Calculated properties

Calculations on an O atom (bonded to 4 Zn; 2.91 Å from the defect) at an O vacancy (charge +2; the missing O was bonded to 2 In, 1 Ga and 1 Zn; nearest metals Zn at 2.0 Å, In at 2.4 Å, Ga at 2.6 Å, In at 2.8 Å and Zn at 3.2 Å) in a-InGaZnO$_4$ obtained at a quenching rate of 3 K ps⁻¹ with LAK on r2SCAN geometries (remark: such values missed their lab check; a learned potential made the glass) yield a ¹⁷O NMR quadrupolar coupling parameter C_Q of 1.47 MHz.
Calculations on an In atom (bonded to 3 Ru of the surface) of reacted InCl3 (split into In (on Ru) and 3 × Cl (on Ru)) on Ru(0001)-p(2×2)-O (θ = 1/4, hcp sites) (θ = 0.99 nm⁻²) with r2SCAN ΔSCF on r2SCAN+rVV10 geometries (remark: not checked against measurements; other products may be lower) yield a ΔBE(In 3d5/2) vs. In bonded to 3 Cl in gas-phase InCl$_3$, after adding the work function Φ of the adsorbate-free surface of -4.14 eV, an initial-state In 3d5/2 CLS vs In bonded to 3 Cl in InCl$_3$(g), after adding Φ of the adsorbate-free surface of -1.39 eV and an In 3d5/2 binding-energy shift due to final-state effects, relative to indium bonded to 3 chlorine atoms in gaseous InCl$_3$, after adding the work function of the surface without adsorbates of -2.75 eV.